We ran hybrid DFT (HSE06) on V_O–F complex near the a-HfO2/a-SiO2 interface (2.7 angstroms inside the HfO2 (amorphous) from interface 1) (remark: one site in one model; includes a wider rearrangement of the stack; a lower structure may be missing; not checked against measurements) and found that its binding energy relative to interstitial F 4.7 Å into amorphous HfO2, bound positive, Fermi level at the amorphous HfO2 valence band edge is 1.65 eV and its Eb(F) referenced to F interstitial 4.7 Å inside a-HfO2, bound > 0, EF = midgap of a-HfO2 is 1.65 eV.